HgMgSeTe in R3m, +6.75% shear strain between [11-20] and [0001] / DFT-LDA / energy relative to the unstrained cell 4.145 meV/atom / shear stress 0.664 GPa
Nb1 O8 Ru1 W2 in Cmmm, orthorhombic, +4.5% uniaxial strain along [001] / PET-OMAD-S (machine-learned potential) / energy relative to the unstrained cell 16.27 meV/atom / uniaxial stress, positive in tension 10.16 GPa
tetragonal rutile tin dioxide, -1% biaxial strain in the (001) plane / rigid-ion Morse (force field) / energy relative to the unstrained cell 3.112 meV/atom / mean in-plane stress, positive in tension -4.221 GPa
Nb1 S1 Se1 in P3m1, trigonal, +1.6% biaxial strain in the (0001) plane / PBE+D3(BJ) / energy relative to the unstrained cell 6.045 meV/atom / mean in-plane stress, positive in tension 3.360 GPa
Ag1 I3 Na2 in P-3m1, trigonal, -0.8% biaxial strain in the (0001) plane / SevenNet-0 (machine-learned potential) / energy relative to the unstrained cell 0.292 meV/atom / mean in-plane stress, positive in tension -0.192 GPa
InGa3Al4N8 in Cm, +1.5% uniaxial strain along [001] / PET-OMAD-S (machine-learned potential) / energy relative to the unstrained cell 2.056 meV/atom / uniaxial stress, positive in tension 3.883 GPa
ceria (CeO2), +2% biaxial strain in the (111) plane, other dimensions held / SevenNet-0 (machine-learned potential) / energy relative to the unstrained cell 11.90 meV/atom / mean in-plane stress, positive in tension 6.699 GPa
BST50 in I4mm, tetragonal, +1.5% uniaxial strain along [100] / PET-OMAD-S (machine-learned potential) / energy relative to the unstrained cell 2.192 meV/atom / uniaxial stress, positive in tension 3.826 GPa
Sn3Si5 in P-43m, -2.4% uniaxial strain along [111] / MACE-MPA-0 (machine-learned potential) / energy relative to the unstrained cell 3.989 meV/atom / uniaxial stress, positive in tension -2.076 GPa
hcp ruthenium, +0.75% biaxial strain in the (10-10) plane / EAM (force field) / energy relative to the unstrained cell 2.030 meV/atom / mean in-plane stress, positive in tension 1.970 GPa
cadmium gallate in R3m, rhombohedral, +4.5% shear strain between [1-100] and [0001] / MACE-MPA-0 (machine-learned potential) / energy relative to the unstrained cell 1.995 meV/atom / shear stress 1.135 GPa
Al2 Co1 Cu1 in Cmme, orthorhombic, +1.5% biaxial strain in the (001) plane / PET-OMAD-S (machine-learned potential) / energy relative to the unstrained cell 5.841 meV/atom / mean in-plane stress, positive in tension 4.957 GPa
ZrS2, sheet, +2% biaxial strain in its plane / DFT (PBEsol) / energy relative to the unstrained cell 8.452 meV/atom / mean in-plane stress, positive in tension 1.718 N/m
Ge3 O8 Si1 in Immm, orthorhombic, -3% biaxial strain in the (001) plane / PBE+D3(BJ) / energy relative to the unstrained cell 36.80 meV/atom / mean in-plane stress, positive in tension -22.63 GPa
Pb3SnRu2O9 in P4/mmm, +3% biaxial strain in the (001) plane / PET-OMat-S (machine-learned potential) / energy relative to the unstrained cell 15.92 meV/atom / mean in-plane stress, positive in tension 6.142 GPa
Ba1 O6 Sr1 Zr2 in P4/mmm, tetragonal, +4.5% shear strain between [100] and [001] / PET-OMAD-S (machine-learned potential) / energy relative to the unstrained cell 6.588 meV/atom / shear stress 3.277 GPa